Calculated properties

formula & space group & system & theory & remark & result \\
\hline
rutile GeO2 & No. 136 & -2% uniaxial strain parallel to [110] & rigid-ion Morse (force field) & - & energy relative to the unstrained cell 5.502 meV/atom; uniaxial stress, positive in tension -9.597 GPa \\
intermetallic Co2Ni3Ag & No. 123 & (001) biaxial strain, ε_∥ = +1.5%, ε_⊥ = 0 & EAM (force field) & - & energy relative to the unstrained cell 4.690 meV/atom; mean in-plane stress, positive in tension 3.954 GPa \\
scandium gallium aluminum nitride ScGaAl2N4 & No. 65 & +1% (100) biaxial strain & GGA-PBEsol & - & energy relative to the unstrained cell 3.084 meV/atom; mean in-plane stress, positive in tension 5.383 GPa \\
Hg4SSeTe2 & No. 121 & +1.2% uniaxial strain parallel to [110] & HSE & - & energy relative to the unstrained cell 0.506 meV/atom; uniaxial stress, positive in tension 0.526 GPa \\
zircon-type HfSiO4 & - & +1% (100) biaxial strain & r2SCAN+SOC & - & energy relative to the unstrained cell 3.741 meV/atom; mean in-plane stress, positive in tension 5.457 GPa \\
ruthenium nickel silicide RuNi3Si8 & No. 221 & (001) biaxial strain, ε_∥ = +2.4%, ε_⊥ = 0 & MACE-MPA-0 (machine-learned potential) & - & energy relative to the unstrained cell 15.66 meV/atom; mean in-plane stress, positive in tension 7.150 GPa \\
BaSiF6 & No. 166 & +3% uniaxial strain parallel to [0001] & MS0 & - & energy relative to the unstrained cell 2.986 meV/atom; uniaxial stress, positive in tension 2.803 GPa \\
AlB2N3 & No. 119 & +2.25% (110) biaxial strain & r²SCAN & - & energy relative to the unstrained cell 13.06 meV/atom; mean in-plane stress, positive in tension 12.77 GPa \\
In2NP & P3m1 & -1.5% biaxial strain in the (0001) plane & r²SCAN & - & energy relative to the unstrained cell 4.758 meV/atom; mean in-plane stress, positive in tension -2.512 GPa \\
β-Mg2Si & - & +1% (111) biaxial strain & SevenNet-0 (machine-learned potential) & - & energy relative to the unstrained cell 1.090 meV/atom; mean in-plane stress, positive in tension 0.820 GPa \\
orthorhombic V2O5 & No. 59 & (001) biaxial strain, ε_∥ = +1%, ε_⊥ = 0 & MACE-MPA-0 (machine-learned potential) & doubtful: it relaxed to a cell whose proportions differ from the given one's by over 8% & energy relative to the unstrained cell 2.132 meV/atom; mean in-plane stress, positive in tension 2.357 GPa \\
Ge2Si & Imm2 & -4.5% uniaxial strain along [001] & Tersoff (force field) & - & energy relative to the unstrained cell 15.11 meV/atom; uniaxial stress, positive in tension -4.770 GPa \\
pyrite-type SiN2 & - & +2.4% (001) biaxial strain & GFN1-xTB (tight binding) & - & energy relative to the unstrained cell 19.08 meV/atom; mean in-plane stress, positive in tension 15.64 GPa \\
wurtzite CdTe & P63mc & +0.5% uniaxial strain along [0001] & CHGNet 0.3.0 (machine-learned potential) & - & energy relative to the unstrained cell 0.041 meV/atom; uniaxial stress, positive in tension 0.071 GPa \\
TiPtSSe3 & No. 6 & +0.75% (100) biaxial strain & BEEF-vdW & - & energy relative to the unstrained cell 0.951 meV/atom; mean in-plane stress, positive in tension 0.922 GPa \\
bismuth tungsten oxide Bi6WO12 & No. 148 & under +4.5% shear between [1-100] and [11-20] & GGA-PBEsol & - & energy relative to the unstrained cell 2.912 meV/atom; shear stress 1.351 GPa \\